Simulation summary

LDA on rescaled PBEsol geometries run on RuAl [Pm-3m], step along [1-10] on the (110) surface, unreconstructed, one layer high, from the vicinal (4 4 -1) surface with terraces 11.9 Å wide, second lowest-energy edge termination in PBEsol at midway chemical potentials, whose least coordinated atom is Ru with 7 neighbours, with 0.5 fewer Al atoms per period than the crystal and its terraces would have (remark: the same calculation in r2SCAN+rVV10 missed its lab check) finished: step-edge formation energy per repeat (Δμ at the centre of the window between the elemental limits) = 1669 meV, step energy per unit length at chemical potentials midway between the pure-element limits = 398.7 meV/Å, step energy per repeat unit under Ru-rich conditions (Δμ_Ru = 0 relative to elemental Ru) = 1355 meV, step energy per repeat unit under Al-rich conditions (Δμ_Al = 0 relative to elemental Al) = 1984 meV
rev-vdW-DF2 run on NH₂/NH₃-terminated GaN(0001) (3:1 ratio, all surface Ga atoms capped), band of the scissor of NH2 bonded to Ga (mixed with the antisymmetric deformation of NH3 bonded to Ga; the highest in wavenumber of 4 such; one mode per cell), 1.0 nm² per periodic cell (remark: not checked against measurements; the slab has an unscreened polarization field) finished: IIR per cell (E ⊥ surface) = 12 km/mol
DFT-r2SCAN run on Cu substituting for Ni at the Σ7 (321)[-111] symmetric tilt grain boundary in CsCl-type NiAl, Ni-site substitution, d = 1.2 Å from the GB plane, GB area per solute 0.92 nm² (remark: not checked against measurements) finished: E_seg relative to a substitutional site in bulk NiAl (negative if bound) = -0.10 eV
r²SCAN+rVV10 run on amorphous Al2O3 with 7.2 OH per nm², reaction MeSH → SMe* + H* (by S-H scission; MeSH = methanethiol), 1.11 nm² cell (remark: one patch of a glass that a learned potential made; the slab has a lower form) finished: newly formed H-O bond length in the product = 0.98 angstrom, newly formed S-Al bond length in the product = 2.23 angstrom
ωB97X-D3(BJ) run on Rh(acac) + SiH₂Cl₂ → Rh(SiH₂Cl)(acac)Cl (oxidative addition, gas phase), acac: acetylacetonate (remark: a ground state's spin is unsure) finished: ΔSTS (298 K, 1 bar, singlet, step 2 of 2, vs. separated reactants) = -201.1 J/(mol K), ZPE contribution to ΔH‡ referenced to infinitely separated reactants (singlet channel, step 2 of 2) = 4.6 kJ mol⁻¹
r²SCAN-D4//ωB97X-D3(BJ) run on gas-phase dissociative electron attachment e⁻ + Mo(CO)3(CNMe) → Mo(CO)2(CNMe)⁻ + CO, CNMe: methyl isocyanide (remark: not checked against measurements) finished: thermochemical threshold at 0 K = 0.91 eV
r²SCAN+rVV10 run on initially bare Pt(111), after adsorbing 22.5 O per nm², reaction 1/2 O2(g) → O(surface), 0.80 nm² cell (remark: this method missed its lab check; a rebuilt layer, which a real surface needn't reach; r2SCAN+rVV10's magnetism here may be an artefact) finished: avg. reaction energy, zero to current coverage = -0.85 eV, interval-averaged reaction energy (coverage from 15.0/nm² to the current coverage) = -0.74 eV
r²SCAN+rVV10//rev-vdW-DF2 run on adsorbed CH₂CHCHC on Ru(0001) (remark: the same calculation in rev-vdW-DF2 missed its lab check) finished: E_f (vs. CH₄(g), H₂(g)) = 3.17 eV
r²SCAN+rVV10 run on adsorbed H₂Se on amorphous HfO₂ at an OH coverage of 6.7 groups per nm², undissociated, 0.84 molecules/nm² (remark: not checked against measurements; one small patch, and a learned potential made the glass) finished: E_slab+ads − E_slab − E_ads,free = -0.63 eV
DFT-r2SCAN run on amorphous InGaZnO4 of low density (4.75 g/cm³), O atom (bonded to 2 Ga and 1 Zn; 3.95 Å from the defect) at an O vacancy (charge 0; the missing O was bonded to 2 In and 1 Zn; nearest metals In at 2.1 Å, In at 2.2 Å, Zn at 2.5 Å, Zn at 2.8 Å and Zn at 3.6 Å) (remark: not checked against measurements; a learned potential made the glass; with the core hole its sign may differ) finished: O 1s binding energy shift in the initial-state approximation, relative to the O mean in the pristine film = 0.30 eV, initial-state O 1s core-level shift (CLS) from the same atom's binding energy in the pristine structure = -0.23 eV
PBE0-D3(BJ) run on gas-phase reaction La(hfac)3 → La(hfac)2 + hfac, hfac: hexafluoroacetylacetonato finished: length of the La-O bond to the dissociating ligand before dissociation = 2.407 angstrom, sum of Wiberg-Mayer bond orders to the leaving ligand = 0.88, q_Bader(leaving ligand) in the reactant = -0.79 e, vertical electronic dissociation energy (unrelaxed fragments) = 573 kJ mol⁻¹
ωB97M-V//PBE0-D3(BJ) run on gas-phase reaction BaF2 → BaF + F (remark: not checked against measurements) finished: DH_298 (bond dissociation enthalpy) = 592.6 kJ mol⁻¹, Gibbs free energy of reaction at 298 K and 1 bar = 559 kJ mol⁻¹, Gibbs free energy of reaction at 500 K and 1 bar = 536 kJ mol⁻¹, Gibbs free energy of reaction at 700 K and 1 bar = 513 kJ mol⁻¹
r²SCAN-D4//ωB97X-D3(BJ) run on the gas-phase dissociative ionization e⁻ + ZrClBr3 → ZrClBr2 + Br⁺ + 2 e⁻ (remark: not checked against measurements) finished: thermochemical threshold at 0 K = 16.10 eV
BEEF-vdW on rev-vdW-DF2 geometries run on bare monoclinic ZrO₂(-111) substrate, ordered monolayer of the thiol C18H38S (R-SH → RS* + H*, R = octadecyl, H* on a surface anion) (remark: this kind of calculation missed its lab check; at one density or more, protons moved, so the layer isn't quite the equation's product) finished: preferred areal density based on per-molecule energy (2.25 versus 4.51) = 2.25 molecules/nm²
DFT-HSE06 run on ordered Hf₀.₅Zr₀.₅O₂ [Cmmm, #65], Ta dopant on a Hf site (remark: a further charge may be stable; this method missed its lab check) finished: max. stable charge state q = 1 e
RPBE//r²SCAN+rVV10 run on otherwise clean, siloxane-terminated (0001) surface of α-quartz SiO₂ at an adsorbed HBr coverage of 7.0 nm⁻², removal of one surface atom as SiBr4(g), 1.44 nm² slab cell (remark: not checked against measurements; a rebuilt layer, which a real surface needn't reach; an upper bound) finished: minimum removal energy over the sites sampled, any ligands coming from the surface = -0.10 eV
CCSD(T)//ωB97X-D3(BJ) run on reaction CCl₄(g) → CCl₃(g) + Cl(g) (remark: not checked against measurements) finished: bond dissociation energy at 0 K = 2.90 eV
r²SCAN+rVV10 run on β-Si₃N₄(0001) with OH and NH coverages of 6.0 and 6.0 nm⁻², etch step (*N)2SiF2 + HF(g) → (*N)SiF3 + *NH (HF breaking the Si-N back bond; once the site has reacted with 1 HF; the site also has a dative bond to *NH2), A_cell = 1.50 nm² (remark: the surface is metastable, as it has a lower form) finished: newly formed Si–F bond distance in the product state = 1.70 angstrom, newly formed N–H bond distance in the product state = 1.02 angstrom
PW6B95-D3(BJ)//ωB97X-D3(BJ) run on the gas-phase reaction HfCpCl3 + cyclo[OSiH2OSiH2OSiH2OSiH2] → Hf(OSiH2OSiH2OSiH2OSiH2(cyclo[CHCHCHCHCH]))Cl3, second reactant: a molecular model of a siloxane ring of four Si; surface modeled: silica (remark: not checked against measurements; another of the model's groups binds in the highest saddle, which may lie too low) finished: H(TS) − H(separated reactants) at 298 K on the singlet (S = 0) surface = 140.8 kJ mol⁻¹
r²SCAN on r²SCAN+rVV10 geometries run on uncovered (111) face of iridium, O atom (in CO; bonded to C; one of 2 alike) of reacted CoCp(CO)2 (split into C5H5Co (on Ir) and 2 × CO (on Ir)), adsorbed at an areal density of 0.98/nm² (remark: other products may be lower) finished: initial-state Bader charge of O (no core hole) = -1.13 e, QTAIM charge of O in the presence of the core hole, including the hole's charge = -0.71 e, extra electrons in the adsorbate's Bader volumes with the core hole relative to the ground state (overestimate of charge transfer) = 0.98
B2GP-PLYP-D3(BJ)//ωB97X-D3(BJ) run on the gas-phase dissociative ionization e⁻ + VOCl → VO⁺ + Cl + 2 e⁻ (remark: not checked against measurements) finished: thermochemical threshold at 0 K = 11.65 eV
HSE06 + Boltzmann transport with a constant mean free path run on L12 ZnPt₃ [Pm-3m, #221], at the r2SCAN equilibrium geometry (remark: the same calculation in r2SCAN missed its lab check) finished: Hall carrier concentration nH at 295 K (from the magnitude of the mean RH) = 22.7 ×10²² cm⁻³, μ_Hall/ℓ (T = 295 K, MFP ℓ in nm) = 0.367 cm2/V·s
PBE0-D3(BJ)//ωB97X-D3(BJ) run on gaseous HfH2F2, name: difluorodihydridohafnium (remark: not checked against measurements) finished: ionization energy without geometry relaxation = 11.16 eV, adiabatic ionization energy (rearranged cation) = 9.27 eV, EA (vertical) = 0.27 eV, adiabatic electron affinity (AEA) = 0.36 eV, negative-ion vertical detachment energy = 1.09 eV
DFT-PBEsol run on NiSi₂ [Fm-3m, #225], nickel atoms randomly occupying silicon lattice sites, 18% of Si sites, equivalent to 12.1 per 100 total lattice sites finished: density ρ = 5.49 g/cm3, (V − V_perfect)/V_perfect at equal number of lattice sites (uncertainty ≥ 0.5 pp) = -2.7 %
RPBE//rev-vdW-DF2 run on adsorbed MoO₂F₂ on Mo(111) (remark: the same calculation in rev-vdW-DF2 missed its lab check) finished: chemisorption or physisorption energy (negative if bound) = -3.85 eV, formation energy referenced to solid Mo and gas-phase HF, H₂O and H₂ = -4.57 eV
transition-state theory on RPBE run on a single Ni adatom at a B step (with a triangular microfacet) of Ni(111) (remark: the same calculation in r2SCAN+rVV10 missed its lab check on barriers) finished: per-path rate constant for interlayer hopping down the step at 25 °C = 26 s⁻¹, per-path rate constant for interlayer hopping down the step at 100 °C = 4200 s⁻¹, per-path rate constant for interlayer hopping down the step at 250 °C = 1.4e+06 s⁻¹, per-path rate constant for interlayer hopping down the step at 400 °C = 3.3e+07 s⁻¹
r²SCAN+rVV10 run on bare TiN(100), reaction Ru(tmm)(CO)3 → C7H5O3Ru* + H* (by C-H scission, with the H going to the surface's N; Ru(tmm)(CO)3 = tricarbonyl(trimethylenemethane)ruthenium), 1.16 nm² cell (remark: this method missed its lab check on barriers) finished: ETS − EIS, with the adsorbed state as initial state (IS) = 1.92 eV, transition-state energy relative to the separated reactants = 0.39 eV
DFT-HSE06 run on zincblende SiC, pair made of a H interstitial defect and a H interstitial defect, most stable geometry for each charge state (remark: the pair may not be bound; not checked against measurements) finished: Fermi level above EV at which the stable charge state changes between +2 and 0, for a hydrostatic volume change of -1.5% = 0.905 eV, Fermi level above EV at which the stable charge state changes between +2 and 0, for a hydrostatic volume change of +1.5% = 0.825 eV, thermodynamic transition level +2/0 above the valence band edge for +2% biaxial strain on (001), in the most stable defect orientation = 0.642 eV, Fermi level above EV at which the stable charge state changes between +2 and 0, for the lowest-energy defect orientation at -1% strain under uniaxial stress along [110] = 0.816 eV, Fermi level above EV at which the stable charge state changes between +2 and 0, for the lowest-energy defect orientation at +1% strain under uniaxial stress along [110] = 0.804 eV
LAK on r²SCAN geometries run on indium gallium oxide (amorphous, 2 In per 1 Ga), O atom (bonded to 3 In and 1 Ga at 2.13 to 2.23 Å), pristine, quenched model 2 (remark: such values missed their lab check; a learned potential made the glass) finished: ¹⁷O quadrupole coupling C_Q (eQV_zz/h) = 2.47 MHz
transition-state theory on optB88-vdW//r²SCAN+rVV10 run on clean (110) facet of W, reaction SiH3(NiPr2) → SiH2(NiPr2)* + H* (SiH3(NiPr2) = (diisopropylamino)silane) at a full inhibitor layer of (dimethylamino)trimethylsilane (bound by SiMe3(NMe2) → SiC5H14N* + ½ H2; 2.0 per nm²), 1.48 nm² supercell, gas pressure 10 Pa (remark: not checked against measurements; an unconfirmed saddle; the inhibitors move aside, over an unknown barrier; with estimated vibrations) finished: lg of the reactive collision probability at the surface at 250 °C = 0.0
LAK on r²SCAN geometries run on ZnO (P63mc) at a doping level of 1.2×10²¹ cm⁻³ (2.78% substitution of Zn by Mo), without spin-orbit coupling, r2SCAN cell size and shape kept as before doping, periodically spaced neutral dopants, local point group 3m (remark: not checked against measurements) finished: ΔEV on doping (host-core aligned) = -0.007 eV, spectral weight retained by the valence band edge = 80 %, Mo contribution to the valence band maximum = 0.1 %, minority-spin VBM minus majority-spin VBM = 0.004 eV, shift of the conduction band minimum on doping, referenced to the host atomic cores = -0.034 eV, spectral weight PKm(k) of the conduction band edge state = 98 %
DFT-r2SCAN run on C54-TiSi₂, pair made of a Ge dopant on a Si site and a Si monovacancy, at the global minimum of its migration energy profile (remark: a rival form or path lies close; not checked against measurements) finished: relaxation volume ΔV_rel = 2.1 Å^3